Simulation summary

crystal  space group  case  functional  remark  result
rhombohedral Mg₄Ag₃Sn  R-3m, #166  neutral Ag-on-Mg antisite (next to 7 Ag, 6 Mg and 1 Sn), 32-atom supercell  DFT (LDA)  -  electronic density of states near the Fermi level (within about 0.4 eV) 0.273 states/eV per atom
cubic Mn₂₃C₆  Fm-3m, #225  Re substitutional on Mn (12-fold site), 1 of 23 replaced  DFT-PBEsol  doubtful  electronic density of states near the Fermi level (within about 0.4 eV) 1.114 states/eV per atom; spin polarisation near the Fermi level 6.25 %; total magnetic moment per cell 11.21 μ_B; largest atomic spin magnetic moment 1.807 μ_B
triclinic Ag₇Cu  P-1, #2  -  r2SCAN+SOC  doubtful: the k-mesh, or the interpolation on it, may be too coarse  electronic density of states near the Fermi level (within about 0.4 eV) 0.237 states/eV per atom
monoclinic Ag₅Al₇  Pm, #6  -  MS-B86bl  -  electronic density of states near the Fermi level (within about 0.4 eV) 0.286 states/eV per atom
CuS  F-43m  -  LAK  -  electronic density of states near the Fermi level (within about 0.4 eV) 0.771 states/eV per atom
hexagonal BaAu₄In₆  P-6m2, #187  neutral Au-on-In antisite (11-fold site), 33-atom supercell  hybrid DFT (HSE06)  -  electronic density of states near the Fermi level (within about 0.4 eV) 0.329 states/eV per atom
tetragonal Mg₃Pt₁₂Au  P4/mmm, #123  Zn substitutional on Mg (site 1 of 2), 1 of 6 replaced  hybrid DFT (HSE06)  -  electronic density of states near the Fermi level (within about 0.4 eV) 0.628 states/eV per atom
monoclinic Mo₁₀Si₅P  C2, #5  neutral Mo vacancy (6-fold site), 32-atom supercell  OFR2  -  electronic density of states near the Fermi level (within about 0.4 eV) 0.638 states/eV per atom
tetragonal Zr₃NbAl₁₂  P4mm, #99  -  r2SCAN+SOC  -  electronic density of states near the Fermi level (within about 0.4 eV) 0.275 states/eV per atom
trigonal Mg₆Ag₂Ga  P-3m1, #164  neutral Mg vacancy (next to 3 Ag, 1 Ga and 10 Mg), 36-atom supercell  OFR2  -  electronic density of states near the Fermi level (within about 0.4 eV) 0.312 states/eV per atom
C11b Cr₂Al  -  Rh substitutional on Cr, 1 of 18 replaced  AM05  -  electronic density of states near the Fermi level (within about 0.4 eV) 0.737 states/eV per atom
orthorhombic NbVMo₂B₄  Amm2, #38  Al substitutional on B (site 1 of 3), 1 of 12 replaced  hybrid DFT (HSE06)  -  electronic density of states near the Fermi level (within about 0.4 eV) 0.338 states/eV per atom